## Pd9Mn2Zr (No. 123), +2.4% uniaxial strain along [100]
PBEsol+SOC results
net magnetic moment μ: 0.70 μ_B/atom